trigonal Al6 As1 N1 Sb4 in P3m1
functional: PET-OMAD-S (machine-learned potential)
remark: doubtful: the cell and its end members may not have kept one structure
Al3AsSb2–Al3NSb2 mixing energy (P3m1 endmembers as reference): 26.38 meV atom⁻¹